First-principles data

1. monoclinic HfO₂, O-site F (FO), charge +1, on the O site with 3 Hf at 2.04 to 2.14 Å, atom: Hf with 6 O at 2.04 to 2.22 Å and 1 F at 2.18 Å, 2.2 Å from the defect: PBEsol ΔSCF on r2SCAN geometries (remark: such values missed their lab check, which had only other elements; the frozen core may make Hf's shifts 10 to 20% too large) core-level Hf 4f binding-energy shift (relative to the perfect crystal) 0.52 eV
2. m-phase HfO₂(001) on an amorphous SiO₂ layer, Hf atom (bonded to 7 O at 1.92 to 2.77 Å; 3.2 Å from the defect's centre; 0.6 Å into the monoclinic HfO2 from the interface) at interstitial H (charge -1; 1.2 Å into the monoclinic HfO2 from the interface) in a stack: HSE06 ΔSCF (remark: atoms' shifts narrowly missed their lab check; one small model of the interface; the frozen core made Hf's shifts 21% too large in test molecules) core-level Hf 4f binding-energy shift (relative to the same atom without the defect) -0.34 eV
3. ordered Hf₀.₅Zr₀.₅O₂ (Pc), O-site N paired with O-site C (NO–CO), polar orthorhombic phase, Hf and Zr in alternate (001) planes, charge +3, on the O site with 2 Hf at 2.04 to 2.13 Å and 1 Zr at 2.17 Å and the O site with 2 Hf at 2.13 to 2.25 Å and 2 Zr at 2.13 to 2.26 Å, atom: Hf with 5 O at 2.05 to 2.14 Å, 1 N at 2.22 Å and 1 C at 2.32 Å, 2.2 Å from the defect: r2SCAN ΔSCF (remark: such values missed their lab check, which had only other elements; the frozen core may make Hf's shifts 10 to 20% too large) core-level Hf 4f binding-energy shift (relative to the perfect crystal) 0.08 eV, initial-state part of the Hf 4f shift (relative to the perfect crystal) 0.17 eV, final-state (screening) part of the Hf 4f shift (relative to the perfect crystal) -0.09 eV